DFT results

GW (G0W0@r²SCAN) predicts that ordered Ga0.5Al0.5N (Pmc2_1, no. 26) has a calculated direct band gap of 4.86 eV, a Z factor at the valence band edge of 0.79, a Z(CBM) of 0.83, a calculated band-gap energy (incl. SOC) of 4.85 eV and a calculated direct gap E_g,dir with spin-orbit coupling included of 4.85 eV.